With DFT-r2SCAN, we obtain for the (100) surface plane of Sr2Al (space group C2/m) (Sr-terminated, with Sr and Al beneath) a tensile surface stress averaged over directions of -0.1 N/m.
With DFT-r2SCAN, we obtain for the (001) surface plane of CaPd2As2 (space group I4/mmm) (terminated by a half-occupied layer of Ca, with As beneath) a tensile surface stress averaged over directions of 1.0 N/m.
With DFT-r2SCAN, we obtain for the (100) surface plane of LaRh2Ga2 (space group P4/nmm) (LaRh2Ga2-terminated, with LaRh2Ga2 beneath) a tensile surface stress averaged over directions of 1.4 N/m.
With r²SCAN+U+rVV10, we obtain for the (001) surface plane of Ni(N2H5)2(SO4)2 (space group P-1) (H-terminated, with H and 2 O beneath) a tensile surface stress averaged over directions of 0.5 N/m.
Calculations on the (111) surface plane of NaCN phase III (N-terminated, with Na beneath) with DFT-r2SCAN yield a tensile surface stress averaged over directions of 0.0 N/m.
With DFT-r2SCAN, we obtain for the (110) surface plane of Sr3Ru2O9 (space group P-1) (O-terminated, with Sr2O4, O and 2 O beneath) a tensile surface stress averaged over directions of 0.1 N/m.
With r²SCAN+rVV10, we obtain for the (10-1) surface plane of Ba2SiTe2S2 (space group P2_1/m) (Ba-terminated, with Te beneath) a tensile surface stress averaged over directions of 0.2 N/m.
With DFT-r2SCAN, we obtain for the (110) surface plane of FeCo3Al2 (space group P4/mmm) (FeCo3Al2-terminated, with FeCo3Al2 beneath) a tensile surface stress averaged over directions of 2.3 N/m.
Calculations on the (001) surface plane of Sr2MnO3Cl (space group P4/nmm) (Cl-terminated, with Sr beneath) with DFT-r2SCAN yield a tensile surface stress averaged over directions of 0.7 N/m.
Calculations on the (110) surface of Ba3BiO (space group Pm-3m) (ending in half a plane of Ba over BaBiO) with r²SCAN+rVV10 yield a tensile surface stress averaged over directions of 0.9 N/m.
With DFT-r2SCAN, we obtain for the (001) surface of Ti4Ge3Si (space group P21/m) (ending in Ge over Ti) a tensile surface stress averaged over directions of 2.5 N/m.
Calculations on the (10-1) surface of Y2FeCrO6 (space group P21/c) (ending in 2 O over O) with r²SCAN+U yield a tensile surface stress averaged over directions of 1.9 N/m.
Calculations on the (0001) surface plane of CaYPd4In2 (space group P-6m2) (terminated by a half-occupied layer of Ca, with Pd beneath) with DFT-r2SCAN yield a tensile surface stress averaged over directions of 0.4 N/m.
Calculations on the (10-14) surface of Y2CSe (space group R-3m) (ending in Y over CSe) with DFT-r2SCAN yield a tensile surface stress averaged over directions of 1.8 N/m.
Calculations on the (001) surface of SrPb (space group Cmcm) (ending in SrPb over SrPb) with DFT-r2SCAN yield a tensile surface stress averaged over directions of 1.4 N/m.
With DFT-r2SCAN, we obtain for the (01-12) surface plane of Sc2Co3Ir (space group R-3m) (terminated by a half-occupied layer of Co, with Sc beneath) a tensile surface stress averaged over directions of 2.2 N/m.
With DFT-r2SCAN, we obtain for the (111) surface of Sr6In2N (space group Fm-3m) (ending in Sr3In over N) a tensile surface stress averaged over directions of 0.1 N/m.
With r²SCAN+rVV10, we obtain for the (40-1) surface of Bi2Se3 (space group C2/m) (ending in Se over Bi, Se, Bi and Se) a tensile surface stress averaged over directions of 0.2 N/m.
With r²SCAN+rVV10, we obtain for the (010) surface of Ba2MgBi2 (space group Cmc21) (ending in Ba over Bi) a tensile surface stress averaged over directions of 0.0 N/m.
Calculations on the (010) surface plane of BaCoP2O7 (space group P-1) (CoO2-terminated, with O beneath) with r²SCAN+U yield a tensile surface stress averaged over directions of 0.5 N/m.
Calculations on the (20-1) surface plane of Ca2NiSn2 (space group C2/m) (Ca-terminated, with Ca and Sn beneath) with DFT-r2SCAN yield a tensile surface stress averaged over directions of 0.5 N/m.
Calculations on the (001) surface plane of HfS2 (space group P2_1/m) (S-terminated, with Hf beneath) with DFT-r2SCAN yield a tensile surface stress averaged over directions of 2.1 N/m.
Calculations on the (100) surface plane of Nb8Ru (space group I4/mmm) (terminated by 3 Nb, with Nb2Ru beneath) with DFT-r2SCAN yield a tensile surface stress averaged over directions of 2.3 N/m.
With r²SCAN+U, we obtain for the (001) surface of Na4FeO4 (space group P-1) (ending in Na over O) a tensile surface stress averaged over directions of -0.8 N/m.